Calculations on tetragonal YNiRuGa2 (#119) with r2SCAN (remark: metallic, and in good metals electrons carry most of the heat) yield a bulk-to-shear modulus ratio of 2.75, a v_l of 4.90 km/s, a transverse sound velocity of 2.43 km/s, an average sound velocity of 2.72 km/s, a Debye characteristic temperature of 315 K and a κ_L,min of 0.82 W m-1 K-1.
Calculations on V2RuN (P63/mmc) with r2SCAN yield an intraband plasma frequency of 4.58 eV, a Fermi velocity v_F (rms) of 3.97 ×10⁵ m/s, a ρ_0λ product of 9.79 ×10⁻¹⁶ Ω m², an ω_p,min of 4.30 eV, a Drude plasma energy (maximum over directions) of 4.71 eV and a ρ_0λ along the best axis of 9.38 ×10⁻¹⁶ Ω m².
Calculations on RbK2VF6 (P21/c) with r2SCAN+U yield an E_form of -3.1 eV/atom.
With r2SCAN, we obtain for hexagonal La3BeCrS7 (#173) an elastic modulus c11 of 107 GPa, an elastic modulus c12 of 34.9 GPa, an elastic modulus c13 of 41.8 GPa, an elastic modulus c33 of 82.0 GPa and an elastic modulus c44 of 34.6 GPa.
With r2SCAN, we obtain for TaNiP (P21/m) an optical reflectivity R at 450 nm of 50 %, an optical reflectivity R at 550 nm of 48 %, an optical reflectivity R at 633 nm of 48 % and an optical reflectivity R at 650 nm of 48 %.
With r2SCAN, we obtain for monoclinic ordered Na1.5Li0.5NpN3 (#12) a density of states effective mass for electrons of 4.1 m_0, an effective DOS N_c (T = 300 K) of 2.1e+20 per cm³, an energy offset of the second conduction band from the first of 0.27 eV, a hole eff. mass of 2.1 m_0, a hole density-of-states effective mass of 3.4 m_0 and a 300 K effective density of valence-band states N_V of 1.6e+20 per cm³.
With r2SCAN+U+rVV10 shifted to the HSE06 gap, we obtain for monoclinic RbCrI3 (#15) a theoretical onset energy in excess of the band gap E_g of 0.08 eV, a direct absorption edge (α = 10 μm⁻¹) of 3.62 eV, a direct optical absorption coefficient α at λ = 589 nm of 0.00 per μm and an ideal solar cell efficiency η (thickness L = 0.5 μm, direct absorption) of 8.9 %.
Calculations on monoclinic Li3Rh2PuS6 (#12) with r2SCAN yield a theoretical bandgap of 0.3 eV.
Calculations on orthorhombic Sr3GeH2 (#63) with r2SCAN+rVV10 yield a nearest-neighbour Sr–H distance of 2.39 Å and a nearest-neighbour Sr–Ge distance of 3.37 Å.
With r2SCAN, we obtain for hexagonal Pt3TeO8 (#186) an elastic modulus c11 of 216 GPa, an elastic modulus c12 of 167 GPa, an elastic modulus c13 of 66.2 GPa, an elastic modulus c33 of 53.6 GPa and an elastic modulus c44 of 40.2 GPa.
Calculations on tetragonal Sc2ZrZnN (#123) with r2SCAN yield an E_form of -1.0 eV/atom.
With r2SCAN+rVV10, we obtain for monoclinic Rb2Pm2NpS6 (#12) a density of states effective mass for electrons of 6.4 m_0, an effective DOS N_c (T = 300 K) of 4.1e+20 per cm³, an energy distance to the next-lowest conduction band with the same spin orientation of 0.00 eV, a hole eff. mass of 6.1 m_0, a hole density-of-states effective mass of 7.6 m_0 and a 300 K effective density of valence-band states N_V of 5.3e+20 per cm³.
With r2SCAN with spin–orbit coupling, we obtain for monoclinic SrAl2TeO6 (#15) a r²SCAN bandgap including SOC of 3.79 eV.
Calculations on trigonal BiRh2Te3 (#164) with r2SCAN+rVV10 yield an avg. Bader vol. (Bi) of 26.1 Å³, an avg. Bader vol. (Rh) of 18.4 Å³ and an avg. Bader vol. (Te) of 28.0 Å³.
Calculations on orthorhombic SnP2N4 (#35) with r2SCAN yield a m_e*[100] of 1.5 m_0, an electron effective mass along the b axis of 1.6 m_0 and an electron effective mass along c of 6.0 m_0.
Calculations on Mg4VN4 (P-1) with r2SCAN yield an elastic modulus c11 of 245 GPa, an elastic modulus c12 of 71.3 GPa, an elastic modulus c13 of 81.6 GPa, an elastic modulus c22 of 252 GPa, an elastic modulus c23 of 70.0 GPa and an elastic modulus c33 of 272 GPa.
Calculations on monoclinic ErTaO4 (erbium tantalate) (#13) with r2SCAN yield an energy offset between the first and second valence bands of 0.10 eV.
Calculations on orthorhombic Hf2ZrPd3 (#65) with r2SCAN yield a nearest-neighbour Hf–Pd distance of 2.80 Å and a nearest-neighbour Zr–Pd distance of 2.83 Å.
Calculations on triclinic In2GaTiBr6 (#2) with r2SCAN+U+rVV10 shifted to the HSE06 gap yield a zero-frequency electronic refractive index of 2.24, a high-frequency dielectric constant of 5.03, a refractive index at 589 nm of 2.42, a static electronic birefringence of 0.083, a Δn(589 nm) of 0.133 and a direct absorption edge (α = 1 μm⁻¹) of 2.34 eV.
Calculations on Sr2PdCu6Si (R-3m) with r2SCAN yield a volume of 19 Å³/atom.
With r2SCAN, we obtain for PmCoH6 (R-3m) an in-plane electron effective mass m*_ab of 0.66 m_0 and an electron effective mass along c of 0.69 m_0.
Calculations on triclinic C26H24Cl2CoN8O10S2 (#2) with r2SCAN+rVV10 yield a 3d-projected electron count per Co site in the occupied bands of 7.2, a cobalt 3d band centre (filled states only, valence band top at zero) of -1.84 eV, a 2p-projected electron count per C site in the occupied bands of 2.6, a carbon 2p band centre (filled states only, valence band top at zero) of -5.50 eV, a 2p-projected electron count per O site in the occupied bands of 4.7 and an oxygen 2p band centre (filled states only, valence band top at zero) of -4.26 eV.
With r2SCAN, we obtain for tetragonal V3B2 (#127) a mean Bader charge on vanadium atoms of 0.88 e and a mean Bader charge on boron atoms of -1.32 e.
Calculations on orthorhombic In2Pa2Se5 (#64) with r2SCAN+rVV10 yield a formation energy relative to the convex hull of 69 meV per atom, a cohesive energy (E_coh) of 4.78 eV/atom, a calculated density of 7.32 g cm⁻³ and a formation energy E_f calculated with spin–orbit coupling (SOC) of -1.168 eV/atom.